First-principles data

According to r²SCAN, RhOsLa2Si4 [Amm2] (ε_[100] = +1%, uniaxial) has an electronic DOS in a window of about ±0.2 eV centered on the Fermi energy of 0.414 states/eV per atom, a ΔE vs. the undeformed cell of 1.194 meV atom⁻¹ and a uniaxial stress σ (positive in tension) of 1.821 GPa. At the TASK level, GaMnWC [P-6m2] shows an electronic DOS in a window of about ±0.2 eV centered on the Fermi energy of 0.433 states/eV per atom, a spin polarisation in the vicinity of the Fermi level of -10.16 % and a highest spin magnetic moment among all atomic sites of 2.793 μ_B. At the r²SCAN level, Al4CuIr2 [R-3m] shows an electronic DOS in a window of about ±0.2 eV centered on the Fermi energy of 0.235 states/eV per atom. At the WC level, D022 NbAl3 [I4/mmm] shows an electronic DOS in a window of about ±0.2 eV centered on the Fermi energy of 0.164 states/eV per atom and an average electron speed at the Fermi level of 2.904 10⁵ m/s. According to r2SCAN+rVV10, MoV3Nb2 [R-3m] has an electronic DOS in a window of about ±0.2 eV centered on the Fermi energy of 0.696 states/eV per atom. According to HSE06, Pt3V2 [Cmcm] has an electronic DOS in a window of about ±0.2 eV centered on the Fermi energy of 0.652 states/eV per atom. According to LAK, MoCr4Ti2Ta [Pmmm] has an electronic DOS in a window of about ±0.2 eV centered on the Fermi energy of 1.040 states/eV per atom. At the MS-B86bl level, HfTa4W5 [P4/mmm] shows an electronic DOS in a window of about ±0.2 eV centered on the Fermi energy of 0.887 states/eV per atom. According to LDA (VWN), B2 RuTa [Pm-3m] (under an applied pressure of 1.5 GPa) has an electronic DOS in a window of about ±0.2 eV centered on the Fermi energy of 1.564 states/eV per atom and an average electron speed at the Fermi level of 3.436 10⁵ m/s. At the r²SCAN level, AgKCl3 [R-3c] (starting from the R-3c structure) shows an electronic DOS in a window of about ±0.2 eV centered on the Fermi energy of 0.267 states/eV per atom. At the MS2 level, D019 Ir3Mo (-1.5% biaxial (0001) strain at constant perpendicular cell length) (remark: doubtful: the average over energy may be far from the value at the Fermi level itself, and can even change the other way) shows an electronic DOS in a window of about ±0.2 eV centered on the Fermi energy of 0.555 states/eV per atom. At the HISS level, L21 InAg2Gd shows an electronic DOS in a window of about ±0.2 eV centered on the Fermi energy of 0.257 states/eV per atom, a spin polarisation in the vicinity of the Fermi level of -13.98 % and a highest spin magnetic moment among all atomic sites of 7.116 μ_B. According to PBEsol, B2NSb [R3m] has an electronic DOS in a window of about ±0.2 eV centered on the Fermi energy of 0.160 states/eV per atom. According to WC, Y4Ag3Zn [P4/mmm] has an electronic DOS in a window of about ±0.2 eV centered on the Fermi energy of 0.733 states/eV per atom. At the rVV10 level, ReMo2S3Se3 [Cm] shows an electronic DOS in a window of about ±0.2 eV centered on the Fermi energy of 0.496 states/eV per atom. At the PBEsol level, Al2CdZr [P4/mmm] shows an electronic DOS in a window of about ±0.2 eV centered on the Fermi energy of 0.266 states/eV per atom, an average electron speed at the Fermi level of 7.713 10⁵ m/s, a Voigt–Reuss–Hill shear modulus of 69.36 GPa, a Young's modulus E in the Hill approximation of 170.5 GPa, a c11 of 190.2 GPa and a c12 of 71.52 GPa. At the optB88-vdW level, Sn2CuNiPd4 [Pmmm] shows an electronic DOS in a window of about ±0.2 eV centered on the Fermi energy of 0.409 states/eV per atom. At the LDA level, TlLu3C [Pm-3m] shows an electronic DOS in a window of about ±0.2 eV centered on the Fermi energy of 0.126 states/eV per atom. According to r²SCAN, 1T-PtSe2 [P-3m1] (+0.75% biaxial strain in the (0001) plane) has an electronic DOS in a window of about ±0.2 eV centered on the Fermi energy of 0.194 states/eV per atom and an average electron speed at the Fermi level of 3.641 10⁵ m/s. At the TASK level, Ga3InCo4La2 [P-4m2] (+1% strain along the [001] axis, no transverse cell relaxation) shows an electronic DOS in a window of about ±0.2 eV centered on the Fermi energy of 0.565 states/eV per atom. At the LDA level, Ba2Ag4In3Ga [P-4m2] (remark: doubtful) shows an electronic DOS in a window of about ±0.2 eV centered on the Fermi energy of 0.670 states/eV per atom. According to r²SCAN, GaNbTiHf [P4mm] (at the lattice parameters of HfTiNbSn) has an electronic DOS in a window of about ±0.2 eV centered on the Fermi energy of 1.083 states/eV per atom, an average electron speed at the Fermi level of 3.219 10⁵ m/s, a Voigt–Reuss–Hill shear modulus of 35.10 GPa, a Young's modulus E in the Hill approximation of 92.85 GPa, a c11 of 109.6 GPa and a c12 of 78.80 GPa. At the SCAN+rVV10 level, GaPdLa [P-6m2] shows an electronic DOS in a window of about ±0.2 eV centered on the Fermi energy of 0.669 states/eV per atom and an average electron speed at the Fermi level of 5.028 10⁵ m/s. According to PBEsol, W2V2C3 [C2/m] has an electronic DOS in a window of about ±0.2 eV centered on the Fermi energy of 0.513 states/eV per atom. According to r²SCAN, CdCuMn2 [F-43m] has an electronic DOS in a window of about ±0.2 eV centered on the Fermi energy of 0.578 states/eV per atom, an average electron speed at the Fermi level of 4.786 10⁵ m/s, a spin polarisation in the vicinity of the Fermi level of 3.74 % and a highest spin magnetic moment among all atomic sites of 3.908 μ_B. According to N12-SX, Al2Mg6Sr [P4/mmm] (ε_biax = +1.5% in the (001) plane) (remark: doubtful) has an electronic DOS in a window of about ±0.2 eV centered on the Fermi energy of 0.289 states/eV per atom. According to LAK, WVHf2C4 [C2/m] has an electronic DOS in a window of about ±0.2 eV centered on the Fermi energy of 0.349 states/eV per atom. At the PBEsol level, BiIn2NiPd [P3m1] (ε_biax = +1.5% in the (10-10) plane) shows an electronic DOS in a window of about ±0.2 eV centered on the Fermi energy of 0.491 states/eV per atom and a mean in-plane stress (negative in compression) of 1.207 GPa. At the PBEsol level, Rb2CoF6 [Fm-3m] (on the lattice of Cs2CoF6) shows an electronic DOS in a window of about ±0.2 eV centered on the Fermi energy of 0.915 states/eV per atom, a spin polarisation in the vicinity of the Fermi level of -100 % and a highest spin magnetic moment among all atomic sites of 0.809 μ_B. According to r²SCAN, In3MgBa [I-4m2] (+1.5% strain along the [100] axis, no transverse cell relaxation) has an electronic DOS in a window of about ±0.2 eV centered on the Fermi energy of 0.318 states/eV per atom. According to r2SCAN+D3(BJ), 6R-tantalum diselenide (ε_biax = -1% in the (0001) plane) has an electronic DOS in a window of about ±0.2 eV centered on the Fermi energy of 0.591 states/eV per atom, a ΔE vs. the undeformed cell of 2.815 meV atom⁻¹ and a mean in-plane stress (negative in compression) of -2.072 GPa. At the rSCAN level, Ir2SrP2 [I4/mmm] (+3% strain along the [110] axis, no transverse cell relaxation) shows an electronic DOS in a window of about ±0.2 eV centered on the Fermi energy of 0.411 states/eV per atom.